Simulation summary

Calculations on the transition state of the gas-phase ligand exchange SnHCl + SiH4 → SnH2 + SiH3Cl (singlet path) with ωB97X-D3(BJ) yield a Sn-Cl distance (breaking bond) of 2.57 Å, a Mayer bond order of the breaking Sn–Cl bond of 0.51, a Si-H distance (breaking bond) of 1.71 Å, a Mayer bond order of the breaking Si–H bond of 0.47, a Sn-H distance (forming bond) of 1.87 Å and a Mayer bond order of the forming Sn-H bond of 0.46.